Computed values

We ran r2SCAN+rVV10 on Co_n (n = 6) on an α-cristobalite SiO₂(101) slab carrying 4.9 surface Si-CH₃ units per nm² (putative global minimum, unreacted with the surface) (remark: this method missed its lab check; may include a change of the surface itself; rests on an intact structure that is metastable against reacting with the surface) and found that its detachment energy of one atom to an isolated adatom is 3.15 eV. We ran r2SCAN+rVV10 on Mo_5/CH₃–Si(111) (one CH₃ on each top-layer Si atom) (putative global minimum, unreacted with the surface) (remark: this method missed its lab check; an atom lies within the surface; may include a change of the surface itself; includes the cost of raising sunken adatoms to the surface; rests on an intact structure that is metastable against reacting with the surface) and found that its detachment energy of one atom to an isolated adatom is 1.88 eV.